Relaxed structures from a DFT study of cleavage through a sheet of Ca on Rh sites in the (111) plane of Rh (Fm-3m); 4.0 Ca per nm² or 1 per 4 primitive cells of the plane, neutral cell, cut between atomic planes 2.19 Å apart

They can include metastable forms, forms that only their symmetry keeps from distorting, and reference structures, such as a clean host or a free molecule. Many lattices were held, and may come from another functional. Learned potentials proposed many of the starting structures, and made any amorphous part.

A slab (1 Ca and 27 Rh atoms), relaxed in r2SCAN with the first 4 atoms held:
28
Lattice="5.3743 0 0 2.6871 4.6543 0 0 0 25.7" pbc="T T F"
Rh 1.344 0.776 12.832
Rh 4.031 0.776 12.832
Rh 2.687 3.103 12.832
Rh 5.375 3.103 12.832
Rh 1.344 0.776 6.291
Rh 4.031 0.777 6.292
Rh 2.689 3.102 6.292
Rh 5.373 3.102 6.292
Rh 2.688 1.552 8.438
Rh 5.374 1.552 8.438
Rh 4.031 3.877 8.438
Rh 6.718 3.878 8.44
Rh 0.002 0.001 10.616
Rh 2.685 0.001 10.616
Rh 1.344 2.325 10.616
Rh 4.031 2.327 10.623
Rh 2.687 1.551 15.039
Rh 5.376 1.551 15.039
Rh 4.031 3.879 15.039
Rh 6.718 3.878 15.005
Rh 0.007 0.004 17.218
Rh 2.681 0.004 17.218
Rh 1.344 2.319 17.218
Rh 4.031 2.327 17.241
Rh 4.031 0.787 19.346
Rh 2.697 3.097 19.346
Rh 5.365 3.097 19.346
Ca 1.344 0.776 20.42

A periodic cell of the crystal with a sheet of the guest (CaRh27), relaxed in r2SCAN:
{"group": "R-3m", "cell": {"a": 5.374, "c": 46.629}, "sites": [["Ca", "3a", 0, 0, 0], ["Rh", "6c", 0, 0, 0.143], ["Rh", "6c", 0, 0, 0.2864], ["Rh", "6c", 0, 0, 0.4304], ["Rh", "9e", 0, 0.5, 0], ["Rh", "18h", 0.0006, 0.5003, 0.429], ["Rh", "18h", 0.0006, 0.5003, 0.8569], ["Rh", "18h", 0.0064, 0.5032, 0.284]]}
